{"formula": "low-density amorphous InGaZnO4 (4.75 g/cm³)", "case": "O atom (bonded to 1 In, 1 Ga and 2 Zn at 1.86 to 2.32 Å), defect-free, melt-quenched sample 8", "xc": "LAK on r2SCAN geometries", "remark": "such values missed their lab check; a learned potential made the glass", "electric quadrupole coupling constant C_Q of the O-17 nucleus [MHz]": -2.11}
{"formula": "antipolar orthorhombic (Pbca) HfO2 with Al on 12.5% of the cation sites and compensating vacancies on 3.12% of the O sites, with the dopants clustered on neighbouring sites", "case": "stress-free, Hf28Al4O62 cell", "xc": "HSE06 on r2SCAN+rVV10 geometries", "remark": "not checked against measurements", "theoretical energy gap (counting any defect levels) [eV]": 5.64}
{"formula": "NiAs-type PtBi", "xc": "r2SCAN + Boltzmann transport with electron-phonon scattering", "remark": "this method missed its lab check", "phonon-limited electrical resistivity along a at 295 K [micro-ohm cm]": 10.2, "c-axis phonon-limited resistivity at 295 K [micro-ohm cm]": 15.0, "resistivity due to phonon scattering at T = 295 K (1/σ_avg, with σ averaged over directions) [micro-ohm cm]": 11.4, "carrier mean free path of the electrons at 295 K, as the ρλ product over the electron-phonon resistivity [nm]": 8.65}
{"formula": "Ge-doped monoclinic ZrO2 (P21/c) with 6.25% of cation sites substituted", "case": "Zr30Ge2O64 SQS supercell, one configuration, matched to the polar phase's (111) plane at 0% biaxial strain, own lowest-energy orientation", "xc": "DFT-r2SCAN", "remark": "not checked against measurements; the monoclinic phase is strongly distorted", "shortest lattice parameter of the pseudocubic cell [Å]": 5.089, "median of the three pseudocubic lattice parameters [Å]": 5.185, "pseudocubic long-axis length [Å]": 5.422}
{"formula": "amorphous SiO2 with 4.1 OH per nm²", "case": "reaction O-H* + HfCp(OMe)3 → O-Hf(C5H5)(OMe)2* + MeOH (HfCp(OMe)3 = (cyclopentadienyl)trimethoxohafnium), 1.45 nm² cell, gas at 10 Pa", "xc": "transition-state theory on r2SCAN+rVV10", "remark": "this method missed its lab check on sticking probabilities; one patch of a glass that a learned potential made; the slab has a lower form", "Arrhenius activation energy E_a with the adsorbed state as initial state, T = 250 °C [eV]": 0.23, "log10 of the forward prefactor in s⁻¹ at 250 °C, with the adsorbed state as the initial state": 12.6, "decadic logarithm of the rate coefficient in s⁻¹ for reaction out of the adsorbed state at 250 °C": 10.4, "lg(k_rev/s⁻¹), T = 250 °C": 7.0, "log10 of the reaction probability at 250 °C": 0.0}
{"formula": "4H-SiC", "case": "Sn in an interstitial position, at the lowest point of the migration energy curve", "xc": "DFT-PBEsol", "remark": "a rival form or path lies close; not checked against measurements", "defect relaxation volume in charge state +2 at E_F = E_VBM [Å^3]": 20.9, "ΔV_rel (q = +2, E_F = E_C) [Å^3]": 21.2}
{"formula": "gas-phase dissociation SiCl3(OtBu)⁺ → SiCl2(OtBu)⁺ + Cl", "xc": "ωB97M-V//ωB97X-D3(BJ)", "remark": "not checked against measurements", "energy of dissociation at 0 K [eV]": 1.83}
{"formula": "diamond cubic Si", "sg": "Fd-3m", "case": "interstitial Fe, charge +1, spin 3/2, about C3v symmetry, nucleus: Si with 4 Si at 2.33 to 2.35 Å, 4.8 Å from the atom with the most spin", "xc": "DFT-HSE06", "remark": "the isotropic part lacks core polarization", "weakest principal silicon-29 hyperfine coupling [MHz]": -4.73, "intermediate-magnitude principal value of the ²⁹Si hyperfine tensor [MHz]": -4.73, "²⁹Si A-tensor eigenvalue of greatest magnitude [MHz]": -8.13}
{"formula": "niobium–iridium neutral-atom pair in isolation", "case": "lowest-lying state found, unrestricted orbitals", "xc": "scalar-relativistic Hartree-Fock", "remark": "unlike r2SCAN's", "number of unpaired electrons (n_α − n_β) at r = 0.35 Å": 2, "number of unpaired electrons (n_α − n_β) at r = 0.8 Å": 4, "number of unpaired electrons (n_α − n_β) at r = 1.2 Å": 4}
{"formula": "gas-phase dissociative ionization e⁻ + Mo(NtBu)2Cl2 → Mo(NtBu)Cl2 + NtBu⁺ (rearranged) + 2 e⁻", "xc": "B2GP-PLYP-D3(BJ)//ωB97X-D3(BJ)", "remark": "not checked against measurements; the double hybrid and the other functionals disagree", "thermodynamic threshold (T = 0 K) [eV]": 11.15}
{"formula": "aqueous conversion of [Zn(SO4)2(H2O)4]²⁻ (octahedral, singlet, ligand bound by 2 sulfuryl O) to [Zn(SO4)2(H2O)3]²⁻ (square pyramidal, singlet, ligand bound by 2 sulfuryl O)", "case": "balanced by liquid water; ligand, in any protonation state: sulfate", "xc": "PBE0-D3(BJ)/SMD//B3LYP-D4 with no outer waters", "remark": "not checked against measurements", "ΔG°(25 °C) [kJ/mol]": 0.7}
{"formula": "the reaction Al(CH3)2Cl* + TaF5* → Al(CH3)2ClF* + TaF4* on Al-terminated Al3Ta(110)", "xc": "optB88-vdW//rev-vdW-DF2", "remark": "this method puts whole depositions too far uphill", "reaction energy with each species adsorbed separately [eV]": -0.48}
{"formula": "isolated Ag adatom on TiN(111) with O adsorbed at full coverage on the would-be N sites of the next layer", "xc": "r2SCAN+rVV10", "remark": "an idealized termination", "shortest distance to an O atom at the most stable adsorption site [Å]": 2.39, "vertical adatom height in the most favourable adsorption site, referenced to the clean surface's outermost atom [Å]": 1.74, "Bader charge in the ground-state adsorption site [e]": 0.73, "adatom spin moment magnitude (Hirshfeld) at the preferred adsorption site [Bohr magnetons]": 0.00}
{"formula": "OH-terminated amorphous Ta2O5 (4.7 OH nm⁻²)", "case": "reaction O-H* + RuCpEt(CO)2 → O-Ru(C5H5)(CO)2* + C2H6 (RuCpEt(CO)2 = dicarbonyl(cyclopentadienyl)(ethyl)ruthenium), 10 Pa gas pressure, 1.27 nm² cell", "xc": "transition-state theory on HSE06-D3(BJ)//r2SCAN+rVV10", "remark": "r2SCAN+rVV10 missed its lab check on sticking probabilities; one patch of a glass that a learned potential made; the slab has a lower form", "log10(net TOF / s⁻¹) at 150 °C, without competing reactions": 0.0, "log10(net TOF / s⁻¹) at 250 °C, without competing reactions": 0.1, "log10(net TOF / s⁻¹) at 350 °C, without competing reactions": -0.2, "log10(net TOF / s⁻¹) at 450 °C, without competing reactions": -0.4}
{"formula": "Bi segregated to a substitutional site at the Σ5 (210)[001] STGB in fcc Al", "case": "coverage of 1 Bi per 0.18 nm² of grain boundary, strained in tension perpendicular to the boundary at 0 K without Poisson contraction, 32-site bicrystal supercell with a smallest lateral dimension of 4.0 Å and boundaries separated by 15 Å", "xc": "DFT-r2SCAN", "mean lateral stress (at the highest normal stress, tension positive) [GPa]": 2.9, "shear stress on the boundary plane (at the highest normal stress) [GPa]": 0.0}
{"formula": "AlMe2Cl adsorbed on a free monolayer of h-BN", "case": "undissociated, 0.74 molecules/nm²", "xc": "HSE06-D3//r2SCAN+rVV10", "remark": "not checked against measurements; counts from the monomer, though the vapour can be largely dimers", "binding energy to the surface (negative if bound) [eV]": -0.62}
{"formula": "CaF2", "sg": "Fm-3m", "case": "CaF2-type, under pure shear stress on (001) along [100]", "xc": "DFT-PBEsol", "remark": "past the first instability in r2SCAN", "true shear stress at a shear strain of 24.5% [GPa]": 7.70, "true shear stress at a shear strain of 28% [GPa]": 8.55, "true shear stress at a shear strain of 31.5% [GPa]": 9.25, "true shear stress at a shear strain of 35% [GPa]": 9.75, "true shear stress at a shear strain of 38.5% [GPa]": 10.0, "true shear stress at a shear strain of 42% [GPa]": 10.0}
{"formula": "RuSi", "sg": "Pm-3m", "case": "randomly placed Si vacancies, c = 6.1/100 per lattice site, or 12% relative to Si sites only, static ions, directional average", "xc": "LDA + Kubo-Greenwood on PBEsol geometries", "remark": "not checked against measurements", "ρ_0 [micro-ohm cm]": 33.8, "ratio of residual resistivity ρ_0 to defect content [μΩ cm per % of sites]": 5.5}
{"formula": "polar orthorhombic (Pca21) ZrO2 with Sb on 18.8% of the cation sites and compensating vacancies on 4.69% of the O sites", "case": "stress-free, one quasi-random Zr26Sb6O61 cell, uniform polarization reversal with oxygen crossing the cation planes, through Pbcm", "xc": "r2SCAN+rVV10", "mean anion displacement relative to the cations [Å]": 0.774, "path-averaged effective charge of an anion [e]": -2.16}
{"formula": "Al0.75Sc0.25N in the flat-layer P6_3/mmc-type hexagonal structure (planarity imposed), 4.17% of cation sites occupied by Gd", "case": "unstressed, disorder represented by a single Al34Sc12Gd2N48 quasirandom cell", "xc": "r2SCAN+rVV10", "remark": "not checked against measurements", "lattice parameter a [Å]": 3.422, "unit-cell edge c [Å]": 4.321}
{"formula": "amorphous Al2O3 with 7.2 OH per nm²", "case": "reaction C5H10F3OSi* + H* → C5H11F3OSi at a full inhibitor layer of (dimethylamino)dimethyl(3,3,3-trifluoropropyl)silane (bound by SiMe2(C2H4CF3)(NMe2) + H* → SiC5H10F3* + C2H7N; 1.8 per nm²), 1.11 nm² cell", "xc": "r2SCAN+rVV10", "remark": "this method missed its lab check on layers' densities and losses; one patch of a glass that a learned potential made; the slab has a lower form", "reaction barrier [eV]": 1.31, "reaction energy to the adsorbed products [eV]": 1.27, "ΔE_rxn (separated products) [eV]": 2.58, "desorption energy of the gaseous by-product [eV]": 1.30}
{"formula": "Ti substituting for Si at the metastable form of the coincidence interface of C54 TiSi2(001) with N-terminated TiN(111)", "case": "substituting on the most open Si site, one antisite atom per 1.38 nm², matched at 7:19 surface cells, rotated by 4.2°, TiN strained by -3.1% and -3.6%, with a the shortest axis and c the longest", "xc": "DFT-r2SCAN", "remark": "not checked against measurements; an idealized interface, with no sites tried inside the TiN; the clean interface may be only metastable", "ΔE_seg from a substitutional site in bulk TiSi2 (negative = attractive) [eV]": -1.30}
{"formula": "the gas-phase dissociative electron attachment e⁻ + InOCl → InO + Cl⁻", "xc": "ωB97M-V//ωB97X-D3(BJ)", "remark": "not checked against measurements", "thermodynamic threshold (T = 0 K) [eV]": -0.49}
{"formula": "oxygen interstitial (O_i) in amorphous Ga-Zn oxide with Ga:Zn = 1:1", "case": "site with a peroxide configuration at q = 0, one O bonded to two Zn (1.96, 1.98 Å), the other to Ga (1.91 Å) and Zn (2.17 Å)", "xc": "HISS", "remark": "a learned potential made the glass; not checked against measurements, and a related check on crystals missed; a single hole may be bound too weakly; one site in one model", "(0/−) level's depth below the conduction band minimum [eV]": 1.26, "(−/2−) level's depth below the conduction band minimum [eV]": 2.08, "(0/−) level relative to the valence band maximum [eV]": 2.83, "(−/2−) level relative to the valence band maximum [eV]": 2.01}